DFT results

| Crystal | Space group | Theory | ΔEf [eV atom⁻¹] |
|---|---|---|---|
| Fe17 Mn12 | I-43m, no. 217 | r²SCAN | 0.18 |